Calculated properties

Crystal & Symmetry & System & experimental value & Functional & Remark & Result \\
\hline
In$_{2}$Ga$_{2}$PSb$_{3}$ & Amm2 & +1.6% biaxial strain in the (001) plane & - & PBEsol & - & lattice parameter a 4.426 Å; unit-cell edge length b 8.805 Å; lattice constant c 12.15 Å; ρ 5.369 g/cc; mean NN distance 2.597 Å; shortest In–X distance (X in the first shell) 2.650 Å \\
Co8Si3Ge & Pm & -2% uniaxial strain along [010] & - & PBEsol & - & net spin moment 0.13 μB per atom \\
Ta4NiAl11 & C222 & - & - & LDA & - & volume 15.0 Å³ per atom \\
RuNi$_{3}$Ge$_{4}$ & Pm & +3.6% uniaxial strain along [001] & - & SevenNet-0 (machine-learned potential) & doubtful: it relaxed to a cell whose proportions differ from the given one's by over 8% & total energy per atom referenced to zero strain 1.953 meV per atom; stress along the uniaxial loading direction (positive for tension) 1.428 GPa \\
WMoS$_{2}$Se$_{2}$ & P3m1 & at 1.5 GPa & - & GLLB-SC & - & harmonic mean of the directional hole effective masses 0.770 m₀ \\
WTiO$_{4}$ & I$\bar{4}$m2 & - & - & PBEsol+U & - & DOS within ~0.2 eV of E$_{F}$ 0.295 states/eV per atom \\
4H-SiC & P63mc & +1.6% biaxial strain in the (11-20) plane, other dimensions held & unstrained SiC (4H, P63mc): electron mass 0.36 m_e (300 K) & GFN1-xTB (tight binding) & - & electron effective mass 0.54 m₀ \\
PdNiAu$_{2}$Sn$_{4}$ & P$\bar{3}$m1 & - & - & SevenNet-l3i5 (machine-learned potential) & - & formation energy from the elements -0.30 eV/atom \\